Simulation summary

formula, system, theory, remark, initial-state shift ΔE_init(C 1s) relative to C bonded to 3 H and N in a free CpHf(NMe2)3 molecule [eV]
clean (0001) surface of hexagonal La2O3, "C atom (bonded to 3 H and N; one of 6 alike) of intact adsorbed HfCp(NMe2)3, coverage 0.83 per nm²", r²SCAN ΔSCF on r²SCAN+rVV10 geometries, not checked against measurements, 0.44